Crystal & Space group & Case & Functional & Remark & Result \\
\hline
interstitial La atom in organosilicate glass (SiCOH) with 25% CH₂ bridges & - & charge state +2, EF at midgap, averaged over the lowest-energy site of each cell & DD-PBE0 on r²SCAN geometries & not checked against measurements; the glass is a bond-switching model & solution energy (against a free La atom) -3.80 eV \\
the gas-phase dissociative electron attachment e⁻ + ZnFI → ZnI + F⁻ & - & - & B2GP-PLYP-D3(BJ)//ωB97X-D3(BJ) & not checked against measurements & thermochemical threshold energy at 0 K 1.70 eV \\
amorphous HfAl2O5 & - & one H2O molecule, at one cell's lowest site, centred 2.27 Å from the nearest atom of the undisturbed glass, closest contact H to O 1.44 Å, at rest & r²SCAN+rVV10 & a learned potential made the glass; for the intact gas, which may also react with the glass & Bader charge of the molecule -0.11 e; longest bond length in the molecule 1.026 Å; largest displacement of an atom of the glass 0.26 Å; strain energy of the glass 1.13 eV \\
GaN (gallium mononitride) & P6₃mc & Ti replacing Ga at a screw-type threading dislocation with a c-type Burgers vector, b = [0001], line direction [0001], lowest-energy core found, one defect every 10.4 Å along the line & DFT (r2SCAN) & - & distance from Ti to its nearest atom (at the core, charge +1) 1.78 Å; Löwdin charge of Ti (at the core, charge +1) 1.18 e; distance of its best site from the core's centre (charge +1) 1.9 Å; excess Voronoi volume of its best site in the clean core (charge +1) -2.9 % \\
N substituting for O at the 180° domain wall on (010) in ferroelectric orthorhombic (Pca2_1) HfO₂ & - & with the tetragonal pattern reversed and the polar layers in register, which is locally Pbca, at +1% biaxial strain across the polar axis, charge -1, defect at (0.25, 0.75, 0.25) of the non-polar parent's cell, 3-fold O site, one defect per 53 Å² of wall, wall moving with oxygen crossing the cation plane & PBEsol on r²SCAN+rVV10 geometries & not checked against measurements & barrier for the same area of wall without the defect 0.836 eV \\
amorphous In-Zn oxide (In:Zn = 5:1) & - & In atom (bonded to 5 O; 2.93 Å from the defect) at interstitial H (charge -1; as H on metal; nearest metals In at 1.9 Å, In at 2.0 Å, In at 2.7 Å, In at 2.9 Å and In at 3.4 Å) & DFT (r2SCAN) & such values missed their lab check, which had only other elements; a learned potential made the glass; usually not the lowest form at this charge; includes a lasting rearrangement of the glass & quadrupole coupling C_Q of ¹¹⁵In 205 MHz; field-gradient asymmetry η 0.60 \\
fluorinated α-Al2O3(0001), with 15.3 bridging F per nm² & - & surface O atom (bonded to 4 Al; 2.1 Å below the surface's top heavy atom; one of 21 alike) & r²SCAN ΔSCF on r²SCAN+rVV10 geometries & its lab check passed, but had no case like this & core-level O 1s binding energy (from the vacuum level, calibrated to one measured line) 538.25 eV \\
gas-phase reaction AgCl(NH3) → AgCl + NH3 & - & - & a collision-limit estimate on CCSD(T)//PBE0-D3(BJ) & not checked against measurements & log10 of an upper bound on the high-pressure rate constant in s⁻¹ (200 °C) 2.9; log10 of an upper bound on the high-pressure rate constant in s⁻¹ (300 °C) 5.4; log10 of an upper bound on the high-pressure rate constant in s⁻¹ (400 °C) 7.1 \\
monoclinic hafnium(IV) oxide & - & Fᵢ-Hᵢ pair, total spin moment of 0 μB in the 0 charge state and 1 μB in the -1 charge state & DFT (r2SCAN) & one charge is never the lowest (negative U); one charge would lose its carrier to a band; such values missed their lab check & relaxation energy (charge 0, from the geometry of charge -1) 0.71 eV; Huang Rhys factor (charge 0, from the geometry of charge -1) 17; effective phonon energy (charge 0, along the 0/-1 configuration coordinate) 32 meV; effective phonon energy (charge -1, along the 0/-1 configuration coordinate) 20 meV \\
cleavage of bromine from surface-bound SiBr₃, with SiBr₂ and Br both staying adsorbed, on tetragonal MoSi₂(112) terminated by silicon & - & - & rev-vdW-DF2 & this method missed its lab check; the saddle has no imaginary mode on a rigid slab; the saddle is mainly another motion than the bond's breaking & activation barrier from the adsorbed reactant 0.09 eV \\
protonolysis channel of the gas-phase TiCl₄ + CH₃CH(CH₃)OH reaction leading to Ti(CH₃CH(CH₃)O)Cl₃ + HCl & - & - & r²SCAN-D4//ωB97X-D3(BJ) & the same calculation in ωB97M-V missed its lab check on transition metals' reaction enthalpies & reaction enthalpy at 298 K -23.9 kJ/mol \\
clean (0001) surface of ruthenium & - & full inhibitor layer of ethanol (bound by EtOH → C2H5O* + ½ H2), 1.57 nm² supercell, coverage of 5.7 molecules/nm² & optB88-vdW//r²SCAN+rVV10 & r2SCAN+rVV10 missed its lab check on layers' densities and losses & mean reaction energy per molecule -0.84 eV; reaction energy of putting back the most weakly held molecule -0.64 eV \\
amorphous In-Ga-Zn-O (In:Ga:Zn = 1:4:1) & - & Ga atom (neighbours O at 1.81, 1.88, 1.88 and 1.91 Å; nearest metal Ga at 3.08 Å; 4.9 Å from the defect) at an O vacancy (charge +1; the missing O was bonded to 3 Ga; nearest metals Ga at 1.7 Å, Ga at 1.9 Å, Ga at 2.6 Å, Zn at 3.4 Å and Ga at 3.4 Å) & HSE06 on r²SCAN geometries & not checked against measurements; a learned potential made the glass; this method's Ga and In couplings were 30 to 70% too small in two measured radicals; the isotropic part lacks core polarization; this form is never the stable one in HSE06 & isotropic ⁶⁹Ga hyperfine coupling 21.2 MHz; principal ⁶⁹Ga hyperfine value (smallest in size) 19.9 MHz; principal ⁶⁹Ga hyperfine value (middle in size) 20.1 MHz; principal ⁶⁹Ga hyperfine value (largest in size) 23.4 MHz \\
amorphous InGaZnO4 of low density (4.75 g/cm³) & - & Ga atom (bonded to 5 O; 3.35 Å from the defect) at an O vacancy holding one H (charge +1; as H on metal; the missing O was bonded to 1 In, 1 Ga and 2 Zn; nearest metals Zn at 1.7 Å, Zn at 1.9 Å, Ga at 2.2 Å, In at 2.5 Å and Zn at 3.1 Å) & DFT (r2SCAN) & such values missed their lab check; a learned potential made the glass & quadrupole coupling C_Q of ⁷¹Ga 18.2 MHz; field-gradient asymmetry η 0.16 \\
amorphous In-Ga-Zn-O (In:Ga:Zn = 3:1:1) & - & In atom (neighbours O at 2.20, 2.22, 2.26, 2.28, 2.29, 2.30 and 2.50 Å; nearest metal In at 3.10 Å; 4.39 Å from the defect) at an O vacancy (charge +1; the missing O was bonded to 3 In; nearest metals In at 2.0 Å, In at 2.1 Å, In at 2.3 Å, In at 3.3 Å and Ga at 3.6 Å) & DFT (r2SCAN) & not checked against measurements; a learned potential made the glass; it may ionize in a larger cell; this method's Ga and In couplings were 30 to 70% too small in two measured radicals; the isotropic part lacks core polarization; this form is never the stable one in HSE06 & isotropic ¹¹⁵In hyperfine coupling 184 MHz; principal ¹¹⁵In hyperfine value (smallest in size) 184 MHz; principal ¹¹⁵In hyperfine value (middle in size) 184 MHz; principal ¹¹⁵In hyperfine value (largest in size) 186 MHz \\
gaseous Ni(CH3O)(acac) & - & acac: acetylacetonate & ωB97M-V//ωB97X-D3(BJ) & the singlet is spin-contaminated, so the true gap may be twice this & energy of the singlet relative to the triplet 37.1 kJ/mol \\
gaseous Fe(CO)4(NCMe) & - & name: (acetonitrile)tetracarbonyliron & ωB97M-V//ωB97X-D3(BJ) & not checked against measurements; the double hybrid and the other functionals disagree & vertical ionization energy 7.05 eV; adiabatic electron affinity (the anion is in loosely held pieces) 1.51 eV \\
tetragonal zirconium(IV) oxide & - & vanadium at the Zr position & hybrid DFT (HSE06) & - & distance from the V atom to its nearest neighbour, O (charge +1) 1.73 Å; displacement of the V atom from the lattice site (charge +1) 0.00 Å; distance from the V atom to its nearest neighbour, O (charge 0) 1.83 Å; displacement of the V atom from the lattice site (charge 0) 0.03 Å; distance from the V atom to its nearest neighbour, O (charge -1) 1.98 Å; displacement of the V atom from the lattice site (charge -1) 0.01 Å \\
formation of dissolved [Cd(C₃H₂O₄)(H₂O)₆] from [Cd(H₂O)₇]²⁺ and C₃H₂O₄²⁻ in water with release of H₂O & - & ligand, in any protonation state: malonate & LC-ωPBE-D3(BJ)/SMD//B3LYP-D4 with no outer waters & the same calculation in ωB97M-V/SMD missed its lab check; the method's mean absolute error on like measurements is 8.8 log units & log10 of the binding constant at 25 °C 8.1 \\
cyclo[CH(SiCl2)CHCHCHCH] adsorbed on Si-terminated NbSi2(10-12) & - & - & rev-vdW-DF2 & this method missed its lab check & formation energy (against HCl(g), SiH4(g), CH4(g) and H2(g)) 2.55 eV \\
third transition state in the aqueous cleavage of the Si-O bond of Si(OH)3-OH by HF & - & 3 further explicit waters, etchant at 1 mol/L, associative path; at this point: Si-O breaks & B3LYP-D4/C-PCM & - & Si-O distance (bond to the leaving group) 2.289 Å; magnitude of the imaginary frequency 137 cm-1 \\
amorphous SiO2 with 4.1 OH per nm² & - & reaction Hacac → acac* + H* (by O-H scission, opening one of the surface's Si-O bonds; Hacac = acetylacetone (enol)), 1.45 nm² cell, gas at 10 Pa & transition-state theory on HSE06-D3(BJ)//r²SCAN+rVV10 & r2SCAN+rVV10 missed its lab check on sticking probabilities; one patch of a glass that a learned potential made; the product can fall back, so it assumes a further step that takes 1 s; the slab has a lower form; with estimated vibrations & log10 of the net rate per site in s⁻¹, ignoring competing reactions (150 °C) -4.9; log10 of the net rate per site in s⁻¹, ignoring competing reactions (250 °C) -5.8; log10 of the net rate per site in s⁻¹, ignoring competing reactions (350 °C) -7.3; log10 of the net rate per site in s⁻¹, ignoring competing reactions (450 °C) -8.3 \\
Hf on the Al site at the 180° domain boundary on the (112̄0) plane in wurtzite AlN & - & wall: armchair IDB, defect charge: +1, wall area per defect: 107 Å² & r²SCAN+rVV10 & not checked against measurements; uncorrected for its images' field, which can attract the wall & binding energy to the wall (positive if they attract) 0.013 eV; size of its energy difference between the two domains 0.000 eV \\
single gas-phase pair of neutral C and Pd atoms & - & lowest-lying state found, unrestricted orbitals & scalar-relativistic r²SCAN & - & net number of unpaired spins (0.45 Å apart) 2; net number of unpaired spins (0.5 Å apart) 2; net number of unpaired spins (0.6 Å apart) 2; net number of unpaired spins (0.7 Å apart) 0.00; net number of unpaired spins (0.8 Å apart) 0.00; net number of unpaired spins (0.9 Å apart) 0.00 \\